Calculated properties

Formula	Case	Functional	Remark	Result
Cl at the Σ9 (221)[1-10] symmetric tilt grain boundary in fcc Ir	substituting for Ir, 2.25 solute atoms per nm²	r²SCAN + Landauer transport	this method missed its lab check on pure metals' clean boundaries; may not be converged	ΔRA relative to the clean boundary 0.076 fΩ m²; areal resistance 0.710 fΩ m²; mean electron reflection probability 58.2 %; areal Landauer conductance 0.8194 ×10¹⁵ S/m²
P segregated at the fcc Rh Σ5 (210)[001] symmetric tilt GB	interstitial impurity, 6.19 impurity atoms per nm²	r²SCAN + Landauer transport	this method missed its lab check on pure metals' clean boundaries; may not be converged	ΔRA relative to the clean boundary 0.209 fΩ m²; areal resistance 0.518 fΩ m²; mean electron reflection probability 54.9 %; areal Landauer conductance 1.061 ×10¹⁵ S/m²
substitutional Si (Ni site) at the (101) twin boundary of NiSi in the MnP structure	GB solute coverage = 0.99 atoms nm⁻²	LAK + Landauer transport	the same calculation in r2SCAN missed its lab check on pure metals' clean boundaries; a lower structure may exist; may not be converged	ΔRA relative to the clean boundary -0.15 fΩ m²; areal resistance 1.60 fΩ m²; mean electron reflection probability 49.7 %; areal Landauer conductance 0.3107 ×10¹⁵ S/m²
Σ3 (112)[1-10] symmetric tilt grain boundary of CsCl-structured NiAl with substitutional Mn on Ni sites	GB solute coverage = 1.24 atoms nm⁻²	r²SCAN + Landauer transport	this method missed its lab check on pure metals' clean boundaries; what a magnetic solute adds depends strongly on the functional; may not be converged	ΔRA relative to the clean boundary 0.141 fΩ m²; areal resistance 0.432 fΩ m²; mean electron reflection probability 31.2 %; areal Landauer conductance 0.7212 ×10¹⁵ S/m²
Mo at the (10-11)[1-210] symmetric tilt grain boundary in hcp Ru	on Ru sites, solute coverage 1.52 atoms/nm²	LAK + Landauer transport	the same calculation in r2SCAN missed its lab check on pure metals' clean boundaries; may not be converged	ΔRA relative to the clean boundary 0.034 fΩ m²; areal resistance 0.322 fΩ m²; mean electron reflection probability 34.4 %; areal Landauer conductance 1.068 ×10¹⁵ S/m²
chlorine-containing Σ = 3 (110) twist boundary in body-centred cubic Mo	on Mo sites, solute coverage 2.37 atoms/nm²	r²SCAN + Landauer transport	this method missed its lab check on pure metals' clean boundaries; the solute changed the boundary's structure; may not be converged	ΔRA relative to the clean boundary 0.359 fΩ m²; areal resistance 1.12 fΩ m²; mean electron reflection probability 56.4 %; areal Landauer conductance 0.5043 ×10¹⁵ S/m²
interstitial fluorine impurity at the [010]-axis (101) symmetric tilt boundary in θ-CuAl2	GB solute coverage = 4.34 atoms nm⁻²	PBEsol + Landauer transport	the same calculation in r2SCAN missed its lab check on pure metals' clean boundaries; a lower structure of the clean boundary exists; the solute changed the boundary's structure; may not be converged	ΔRA relative to the clean boundary 0.367 fΩ m²; areal resistance 1.00 fΩ m²; mean electron reflection probability 50.4 %; areal Landauer conductance 0.5018 ×10¹⁵ S/m²
Sc substituting for Al at the asymmetric 35.4° grain boundary (1 -4 1)/(-11 -4 5) (Σ27) in L12 Al3Sc	antisites at 0.94 at./nm² in the lowest-energy distribution found	LAK + Landauer transport	the same calculation in r2SCAN missed its lab check on pure metals' clean boundaries; includes any change in the boundary's own structure	ΔRA relative to the clean boundary 0.024 fΩ m²
Σ3 (112)[1-10] symmetric tilt grain boundary of CsCl-structured RuAl with substitutional Cu on Al sites	GB solute coverage = 1.15 atoms nm⁻²	LAK + Landauer transport	the same calculation in r2SCAN missed its lab check on pure metals' clean boundaries; a lower, rearranged form isn't counted; may not be converged	ΔRA relative to the clean boundary 0.080 fΩ m²; areal resistance 0.777 fΩ m²; mean electron reflection probability 51.4 %; areal Landauer conductance 0.6621 ×10¹⁵ S/m²
F at the asymmetric 60° grain boundary (-9 3 4)/(-5 -1 20) in C11b MoSi2	lowest-energy solute arrangement identified, 3.32 per nm²	r²SCAN + Landauer transport	this method missed its lab check on pure metals' clean boundaries; the solute changed the boundary's structure; a lower structure may exist; sensitive to the cell, as the crystal has few channels	ΔRA relative to the clean boundary 37.2 fΩ m²; areal resistance 58.3 fΩ m²; mean electron reflectivity seen from the (-9 3 4) grain 87.1 %; mean electron reflectivity seen from the (-5 -1 20) grain 89.1 %; areal Landauer conductance 0.01512 ×10¹⁵ S/m²
N at the Σ13 (320)[001] symmetric tilt grain boundary in fcc Cu	interstitial, 1.45 solute atoms per nm²	LAK + Landauer transport	the same calculation in r2SCAN missed its lab check on pure metals' clean boundaries; may not be converged	ΔRA relative to the clean boundary 0.237 fΩ m²; areal resistance 0.357 fΩ m²; mean electron reflection probability 29.3 %; areal Landauer conductance 0.8213 ×10¹⁵ S/m²